Calculated properties

1. ordered Cs0.5Rb0.5Li2Sb (space group Pmm2), neutral missing Sb atom (site 2 of 2), 32-atom supercell: DFT (PBEsol) (remark: doubtful) net spin moment of the cell 0.500 μB, largest spin moment on one atom 0.018 μB
2. NaSrBO3 (space group P21/c), neutral B vacancy, 48-atom cell: r2SCAN meta-GGA net spin moment of the cell 3 μB, largest spin moment on one atom 0.964 μB
3. stannite Cu2CdSnS4 (space group I-42m), Ge substituting for S, 1 in 16: DFT (PBEsol) (remark: doubtful) net spin moment of the cell 0.422 μB, largest spin moment on one atom 0.067 μB
4. ordered Sn0.375Ge0.375Si0.25 (space group Pmm2), Mn at the Si position (next to 2 Ge and 2 Sn), substitution level 1/8: DFT (PBEsol) (remark: doubtful: the moment doesn't fit the electron count, so bands are partly filled on this k-mesh) net spin moment of the cell 3.608 μB, largest spin moment on one atom 3.460 μB
5. AgCN4H4 (space group P-1), Cd substituting for Ag, 1 in 4: rVV10 (remark: doubtful: the cell isn't fully relaxed) net spin moment of the cell 0.995 μB, largest spin moment on one atom 0.169 μB
6. rock-salt MgSe (space group Fm-3m), C substituting for Se, 1 in 27: DFT-LDA net spin moment of the cell 2 μB, largest spin moment on one atom 1.069 μB
7. scheelite-type LuO4V (space group I41/a), Sr at the Lu position, substitution level 1/4: PBEsol+U net spin moment of the cell 0.993 μB, largest spin moment on one atom 0.125 μB
8. high-pressure clinoenstatite (MgO3Si), C at the O position (4-fold site), dopant: C, 4.17%: AM05 net spin moment of the cell 2 μB, largest spin moment on one atom 1.266 μB
9. BaHfS3 (space group R-3c), neutral missing Ba atom, 30-atom supercell: r²SCAN+rVV10 (remark: doubtful: the moment doesn't fit the electron count, so bands are partly filled on this k-mesh) net spin moment of the cell 1.82 μB, largest spin moment on one atom 0.257 μB
10. CuAlTe2 (space group I-42d), Ni substituting for Al, 10% Ni: DFT (PBEsol) (remark: doubtful: the moment doesn't fit the electron count, so bands are partly filled on this k-mesh) net spin moment of the cell 1.705 μB, largest spin moment on one atom 0.711 μB
11. ramsdellite O2Ti (space group Pnma), Cu at the Ti position, substitution level 1/8: r2SCAN meta-GGA net spin moment of the cell 1 μB, largest spin moment on one atom 0.453 μB
12. hexagonal CrSi2, Y at the Cr position, substitution level 1/9: mBJ (remark: doubtful: the moment doesn't fit the electron count, so bands are partly filled on this k-mesh) net spin moment of the cell 0.898 μB, largest spin moment on one atom 0.172 μB
13. S2Se6Sn3Ti (space group P3m1), Sc at the Ti position, substitution level 1/4: DFT-LDA (remark: doubtful) net spin moment of the cell 0.000 μB, largest spin moment on one atom 0.000 μB
14. Cu9Ni3Pt4 (space group Amm2), neutral missing Pt atom (next to 10 Cu and 2 Ni), 32-atom supercell: DFT (PBEsol) (remark: doubtful: two programs disagree under PBEsol) net spin moment of the cell 0.817 μB
15. Rb2Cu2TiS4 (space group P42/mcm), In substituting for Ti, 1 in 4: DFT-LDA (remark: doubtful) net spin moment of the cell 0.996 μB
16. I6MnSbTl (space group P312), neutral H in an interstitial position, 27-atom supercell: r²SCAN+rVV10 net spin moment of the cell 14 μB, largest spin moment on one atom 4.610 μB
17. CuMgO4V (space group Cmcm), Ti at the vanadium position, substitution level 1/6: r2SCAN meta-GGA net spin moment of the cell 0.997 μB, largest spin moment on one atom 0.226 μB
18. At2Cl2Cs2Pb (space group I4/mmm), neutral H in an interstitial position, 35-atom supercell: DFT (PBEsol) net spin moment of the cell 1 μB, largest spin moment on one atom 0.711 μB
19. MgCdTe2 (space group R3m), Ga substituting for Mg (site 1 of 2), 1 in 8: mBJ (remark: doubtful: the moment doesn't fit the electron count, so bands are partly filled on this k-mesh) net spin moment of the cell 0.557 μB, largest spin moment on one atom 0.154 μB
20. CsF3Sr (space group Pm-3m), S at the F position, substitution level 1/21: DFT (PBEsol) net spin moment of the cell 1 μB
21. InO6Y3 (space group R-3), Hg at the In position (site 2 of 2), substitution level 1/4: TM net spin moment of the cell 1 μB, largest spin moment on one atom 0.153 μB
22. O4SiZr (space group I41/amd), Bi at the Si position, substitution level 1/8: DFT (PBEsol) net spin moment of the cell 1 μB, largest spin moment on one atom 0.165 μB
23. LiPo2Y (space group R-3m), neutral missing Y atom, 28-atom supercell: HSE06 hybrid DFT (remark: doubtful) net spin moment of the cell 1 μB
24. Sc2V2O7 (space group C2/m), Ti substituting for Sc, 1 in 6: mBEEF net spin moment of the cell 7.001 μB, largest spin moment on one atom 1.306 μB